r²SCAN gives the point defect Gd<sub>Hf</sub> in tetragonal HfO<sub>2</sub> (remark: this charge state isn't settled) a Q<sub>Bader</sub>(Gd), q = +1 of 2.22 e.

r²SCAN predicts that a Ga atom (bonded to 5 O; 3.95 Å from the defect) at an O vacancy holding one H (charge -1; as H on metal; the missing O was bonded to 2 In, 1 Ga and 1 Zn; nearest metals Zn at 1.9 Å, Ga at 2.0 Å, In at 2.1 Å, In at 2.4 Å and Ga at 3.4 Å) in amorphous In-Ga-Zn oxide (In:Ga:Zn = 3:1:2) (remark: not checked against measurements; a learned potential made the glass; it may ionize in a larger cell; metals trap two of the electrons, and in HSE06 such forms are almost never as stable as charge +1; without the cell's charged background, about 0.2 eV higher per unit of positive charge; with the core hole its sign may differ) has an initial-state gallium 1s core-electron binding energy minus its mean value in the film without defects of 0.41 eV and a Ga 1s binding energy shift in the initial-state approximation, relative to the same atom without the defect of 0.03 eV.

HISS predicts that the point defect Li<sub>In</sub> in bixbyite In<sub>2</sub>O<sub>3</sub> (Ia-3) (on In bonded to 6 O at 2.19 Å on average, magnetization 1 μB per cell at charge +1 and 0 μB per cell at charge 0) (remark: the same atoms are lower as another defect; the host also self-traps holes; such values missed their lab check) has a vertical luminescence energy for valence-band hole capture, initial defect charge 0 of 0.22 eV and a vertical photoionisation energy for hole release from charge state +1 of 2.45 eV.

HSE06 on r2SCAN geometries gives an In atom (neighbours O at 2.08, 2.13, 2.14 and 2.15 Å; nearest metal Ga at 3.08 Å; 1.92 Å from the defect) at an O vacancy (charge +1; the missing O was bonded to 4 In; nearest metals In at 1.9 Å, In at 2.1 Å, In at 2.3 Å, In at 2.8 Å and Zn at 3.8 Å) in amorphous indium gallium zinc oxide with an atomic ratio of In:Ga:Zn = 3:1:1 (remark: not checked against measurements; a learned potential made the glass; the structure isn't a minimum in HSE06; this method's Ga and In couplings were 30 to 70% too small in two measured radicals; the isotropic part lacks core polarization; this form is never the stable one in HSE06) an A<sub>iso</sub>(¹¹⁵In) of 953 MHz, a principal ¹¹⁵In hyperfine coupling constant of least magnitude of 912 MHz, a ¹¹⁵In HFCC (intermediate-magnitude principal component) of 914 MHz and a strongest principal hyperfine coupling to the indium-115 nucleus of 1034 MHz.

harmonic transition-state theory on RPBE//rev-vdW-DF2 predicts that the reaction Al(CH3)3* → Al(CH3)2* + CH3* on Al/Ni-terminated NiAl(110) precovered with 7.5 CH3 per nm² (0.94 nm² cell) (remark: the barrier may be too high, as the path starts above the reactants' lowest state; the saddle has no imaginary mode on a rigid slab; may be too fast, as any rise to the separated fragments isn't counted; the reactant is unbound in this method, so this means little) has a log10(k<sub>f</sub>/s⁻¹) at 200 °C of -13.9, a log10(k<sub>f</sub>/s⁻¹) at 300 °C of -9.8 and a log10(k<sub>f</sub>/s⁻¹) at 400 °C of -6.9.

r2SCAN+rVV10//rev-vdW-DF2 predicts that the surface reaction CCC(C)O_ads → CCO_ads + C2_ads over Ru(10-11) (remark: the same calculation in rev-vdW-DF2 missed its lab check) has an intrinsic activation energy of the surface step, from the adsorbed reactant of 0.69 eV.

r²SCAN predicts that a free-standing 0.8 nm diameter [100] nanowire of CuAl2 (I4/mcm) (21 atoms per repeat, as Al14Cu7, 300 K, current along the wire, by projection on atomic spheres) has a fraction of the ballistic conductance carried by undercoordinated atoms of 82.0 %.

optB88-vdW//rev-vdW-DF2 gives the reaction cyclo[CH(SiI3)CHCHCHCH]* → cyclo[CH(SiI2)CHCHCHCH]* + I* on Si-terminated TaSi2(10-12) (remark: not checked against measurements; the surface itself rearranges) a reaction energy at infinite separation of the adsorbed species of -1.49 eV.

r2SCAN ΔSCF on r2SCAN+rVV10 geometries gives a surface N atom (bonded to 2 H and Si, and to Ta of the adsorbate; donating 2 H bonds to N; level with the adsorbate-free surface's top heavy atom) beside intact adsorbed TaF5 on β-Si<sub>3</sub>N<sub>4</sub> (0001) with surface densities of 6.0 nm⁻² for NH<sub>2</sub> and 6.0 nm⁻² for NH (adsorbed at a surface density of 0.67 × 10¹⁴ per cm²) (remark: its lab check passed, but had no case like this) a N 1s core-electron binding energy (CEBE) from the adsorbate-free substrate's vacuum level on a scale anchored to one measured line of 402.93 eV, a N 1s core-level shift with respect to the substrate line of 2.51 eV, an initial-state contribution to the substrate-referenced nitrogen 1s binding-energy shift of 1.82 eV and a N 1s XPS shift due to final-state effects, measured from the substrate's own peak of 0.69 eV.

HSE06 on r2SCAN geometries predicts that an In atom (bonded to 5 O; to 6 O without the defect; 2.02 Å from the defect) at an O vacancy (charge +2; the missing O was bonded to 2 In, 1 Ga and 1 Zn; nearest metals In at 2.0 Å, Zn at 2.2 Å, Ga at 2.3 Å, In at 2.7 Å and Zn at 3.3 Å) in amorphous indium gallium zinc oxide with an atomic ratio of In:Ga:Zn = 1:3:6 (remark: such values missed their lab check, which had only other elements; a learned potential made the glass; includes a lasting rearrangement of the glass) has a quadrupole coupling constant C_Q of ¹¹⁵In of -381 MHz.

ωB97X-D3(BJ) predicts that gaseous InBr3(CO)⁺ (doublet, cation of: tribromo(carbonyl)indium) has a highest Hirshfeld-partitioned spin population at a single Br center of 0.50 and a Hirshfeld ρ<sub>s</sub>(CO ligand) of 0.00.

r2SCAN on r2SCAN+rVV10 geometries predicts that a Cl atom (in AlCl; bonded to Al) of the adsorbed product of the step O-H* + O-AlCl2* → (O)2AlCl* + HCl (earlier: AlCl3 monomer binds at O-H and loses Cl as HCl) on silicon (100) surface (2×1) whose dimers each carry one hydrogen atom and one OH group, with all the groups on the same side of the row (adsorbed at a surface density of 0.85 × 10¹⁴ per cm²) (remark: the product may have lower forms) has a Bader charge on Cl in the ground state of -0.79 e, a Bader charge of Cl with the core hole (hole charge included) of 0.05 e and a change in adsorbate Bader electron population from the ground state to the core-hole state (overestimates electron transfer) of 0.16.

HSE06+rVV10 on r2SCAN+rVV10 geometries predicts that one Ti atom on free-standing pristine monolayer 1H-MoS2 (remark: the same calculation in r2SCAN+rVV10 missed its lab check) has an energy at the penetration transition state, referenced to the free atom of -0.46 eV.

CCSD(T)//PBE0-D3(BJ) predicts that the gas-phase reaction SiH3(NHiPr) → SiH2 + iPrNH2 (remark: not checked against measurements) has a one-step activation enthalpy at 298 K of 286.8 kJ mol⁻¹.

B2GP-PLYP-D3(BJ)//ωB97X-D3(BJ) predicts that the gas-phase dissociative ionization e⁻ + CaF → Ca + F⁺ + 2 e⁻ (remark: not checked against measurements) has a 0 K thermochemical threshold energy of 22.77 eV.

HSE06 ΔSCF on r2SCAN geometries gives V<sub>N</sub>–H<sub>i</sub> in wurtzite AlN (charge +2, atom: Al with 3 N at 1.83 to 1.84 Å, 2.0 Å from the defect) (remark: such values missed their lab check, which had only other elements; the H fills the vacancy) a ΔE<sub>B</sub>(Al 2p) relative to the perfect crystal of 1.69 eV.